First-principles data

PBE gives the (11-20) surface of Sr2PH (P3m1) (4.4 Å film) (remark: doubtful: it includes the strain energy of another functional's geometry) a γ_surf of 0.50 J m⁻². r2SCAN gives the WCr2Si6 (001) surface (C222, No. 21) (12.8-Å-thick slab) (remark: doubtful: it includes the strain energy of another functional's geometry) a γ_surf of 1.97 J m⁻². LDA gives the (001) surface of NiAl2 (Immm) (12.0 Å film) a γ_surf of 1.82 J m⁻². r2SCAN predicts that the (010) surface of Pd2GeSi (Pmc21) (6.3 Å film) has a γ_surf of 1.61 J m⁻².